| Compound | Case | Method | Remark | O 1s binding energy (referenced to the vacuum level of the adsorbate-free surface, calibrated to one measured line) [eV] | O 1s chemical shift referenced to the substrate's own O 1s line [eV] |
|---|---|---|---|---|---|
| amorphous HfO2 with 6.7 OH per nm² | O atom (bonded to C and Ti) of intact adsorbed Ti(OMe)4, coverage 0.84 per nm² | HSE06 ΔSCF on r²SCAN+rVV10 geometries | its lab check passed, but had no case like this; one small patch, and a learned potential made the glass; a bond of the surface opens | 536.39 | 2.04 |